Simulation summary

transition-state theory on r²SCAN+rVV10 run on non-crystalline SiO₂ with 4.1 surface OH groups per square nanometer, H2 adsorbed on a full inhibitor layer of (diethylamino)trimethylsilane (bound by SiMe3(NEt2) + H* → SiC3H9* + C4H11N; 2.8 per nm²), 1.45 nm² surface unit cell (remark: this method missed its lab check on layers' densities and losses; one patch of a glass that a learned potential made; the slab has a lower form) finished: log10 of the prefactor of molecular desorption in s⁻¹ (250 °C) = 11.1, log10 of the rate constant of molecular desorption in s⁻¹ (150 °C) = 11.9, log10 of the rate constant of molecular desorption in s⁻¹ (250 °C) = 11.8, log10 of the rate constant of molecular desorption in s⁻¹ (350 °C) = 11.7, log10 of the rate constant of molecular desorption in s⁻¹ (450 °C) = 11.6